DFT results

[r2SCAN+rVV10] an O dangling bond (backed by one Al) with added H near the interface of amorphous Al2O3 on monolayer MoS2, 0.3 Å into the amorphous Al2O3 from interface 2 (remark: one site in one model; includes a wider rearrangement of the stack; a lower structure may be missing; not checked against measurements): binding energy (positive if bound) relative to interstitial H 6.5 Å into the amorphous Al2O3 (Fermi level at mid-gap of monolayer MoS2) = 1.35 eV